Calculated properties

Q: What does r²SCAN give for LaMgNS (No. 160) (remark: doubtful)?
A: The hole effective mass (harmonic mean over directions) is 1.042 m_0.

Q: What does WC give for NbMoSi4 (P4/mmm)?
A: The mean atomic volume is 14.0 Å^3/atom.

Task: estimate the HSE06 result for PdLaTe (No. 187).
Answer: θ_D from elastic constants 252.1 K

Task: estimate the r²SCAN result for Ir10VTa (No. 12).
Answer: average distance d_avg from V to the 12 nearest atoms 2.700 Å and average distance d_avg from Ta to the 12 nearest atoms 2.723 Å

Task: estimate the rVV10 result for TiMo2SnS8 (P2/m).
Answer: mean atomic volume 20.4 Å^3/atom

Task: estimate the PBEsol+SOC result for Mn2Sr2OTe2F2 (No. 139) (-1.5% uniaxial strain along [110]).
Answer: maximum local spin moment 4.124 μ_B and magnitude of the largest atomic orbital magnetic moment 0.002 μ_B

Q: What does r²SCAN give for SrLaZnNbO6 (P1) (remark: doubtful)?
A: The aggregate shear-wave velocity V_S is 3.088 km s⁻¹ and the θ_D from elastic constants is 440.8 K.

Task: estimate the r2SCAN+D3(BJ)-ATM result for Cu3Ag2Ta (No. 99).
Answer: mean atomic volume 14.3 Å^3/atom

Task: estimate the r²SCAN result for In4AlSbP4 (Imm2).
Answer: mean atomic volume 26.3 Å^3/atom

Task: estimate the r²SCAN result for GaIn5As2Sb4 (No. 5).
Answer: formation enthalpy -0.27 eV atom⁻¹

Q: What does LDA give for InTlK2O4 (No. 10) (remark: doubtful: it includes the strain energy of another functional's geometry)?
A: The formation enthalpy is -1.65 eV atom⁻¹.

Q: What does HSE06 give for Ni2GaSb (P-6m2)?
A: The bulk modulus K is 133 GPa.